LAK + Boltzmann transport with a constant relaxation time predicts that BiPtSe (space group P213) (r2SCAN structure) (remark: the same calculation in r2SCAN missed its lab check on Hall coefficients for a constant mean free path; the mean Hall coefficient's sign depends on the scattering that is assumed) has an ordinary weak-field Hall coefficient at 295 K (negative if electron-like) of -6.23 ×10⁻¹⁰ m³/C.